DFT results

Compound & Symmetry & Method & ΔH$_{f}$ [eV/atom] & experiment \\
\hline
SrMgH4 & Cmc21 & optB86b-vdW & -0.5 & - \\
orthorhombic Ac$_{2}$O$_{4}$SeSi & Pbcm, orthorhombic & HSE06 & -3.2 & - \\
trigonal Ge$_{4}$PbSe$_{5}$ & P3m1, trigonal & vdW-DF3-opt2 & -0.3 & - \\
monoclinic BeN$_{4}$WZn$_{2}$ & Pc, monoclinic & r2SCAN & -0.6 & - \\
hexagonal IrLi$_{3}$Pd$_{2}$ & P-6m2, hexagonal & PBEsol & -0.3 & - \\
cubic Be$_{4}$CuPt & F-43m, cubic & r2SCAN & -0.4 & - \\
triclinic CaP$_{2}$Se$_{6}$Sn & P-1, triclinic & r2SCAN & -0.7 & - \\
tetragonal GeLi$_{2}$O$_{4}$Sr & I-42m, tetragonal & r2SCAN & -2.4 & - \\
hexagonal Al$_{2}$Ba$_{2}$GeSi & P-6m2, hexagonal & r2SCAN & -0.5 & - \\
monoclinic AlHgS$_{2}$ & C2/m, monoclinic & r²SCAN+rVV10 & -0.8 & - \\
PdSbAs & P213 & r2SCAN & -0.3 & - \\
PbSnS2 & Pmn21 & vdW-DF-cx & -0.5 & - \\
MoSeS & P3m1 & vdW-DF3-opt2 & -0.6 & - \\
hexagonal CaPPt & P-6m2, hexagonal & r²SCAN+rVV10 & -1.2 & - \\
trigonal HfPdPtS$_{6}$ & P3m1, trigonal & optB86b-vdW & -0.8 & - \\
tetragonal Mg$_{8}$Mo$_{5}$Pd$_{7}$ & P4/mmm, tetragonal & PBEsol & -0.4 & - \\
monoclinic O$_{5}$PTa & P2$_{1}$, monoclinic & r2SCAN & -2.8 & - \\
hexagonal AuInTh & P-62m, hexagonal & r2SCAN & -0.7 & - \\
tetragonal CaGa$_{2}$H$_{2}$Yb$_{2}$ & I4/mmm, tetragonal & PBE & -0.5 & - \\
HoPd2Ge & Pnma & r2SCAN & -1.0 & - \\
TaWB3 & Cmcm & PBEsol & -0.6 & - \\
rhombohedral CaCu$_{4}$P$_{2}$ & R-3m, rhombohedral & HSE06 & -0.5 & - \\
cubic Cl$_{6}$HfTl$_{2}$ & Fm-3m, cubic & r²SCAN+rVV10 & -1.8 & - \\
Sn2PN3 & Cmc21 & r2SCAN & 0.0 & - \\
Cs2Mo3O9(SeO3) & P63 & r2SCAN & -2.0 & - \\
trigonal Cu$_{2}$KS$_{2}$ & P-3m1, trigonal & rev-vdW-DF2 & -0.6 & - \\
tetragonal MnMo$_{2}$Rh$_{3}$ & P4/mmm, tetragonal & r2SCAN & -0.3 & - \\
hexagonal AuK$_{2}$Sb & P6$_{3}$/mmc, hexagonal & r²SCAN+rVV10 & -0.5 & - \\
hexagonal FeOsRu$_{4}$ & P-6m2, hexagonal & r2SCAN & 0.1 & - \\
triclinic Bi$_{4}$O$_{7}$ & P-1, triclinic & r²SCAN+rVV10 & -1.3 & - \\
tetragonal AgF & I-4m2, tetragonal & r2SCAN & -1.1 & AgF (fluorargyrite): formation enthalpy = -48.9 kcal/mol, or -1.06 eV/atom (298 K) \\
Lu2Ni2Al & Immm & r2SCAN & -0.6 & - \\